CsCaCl3 in Cmmm, substitutional cadmium on the calcium site, -1.5% biaxial strain in the (110) plane (indexed on the ordered cell), 1 in 6 by PET-OMat-S (machine-learned potential) -> substitutional energy 4.03 eV